r²SCAN+rVV10 gives rhombohedral RaPuCl6 (radium plutonium chloride) (R-3) an effective density of valence states at 300 K of 6.9e+20 per cm³, a distance to the next valence band of its spin of 0.14 eV and a distance to the valence top of the other spin of 0.66 eV.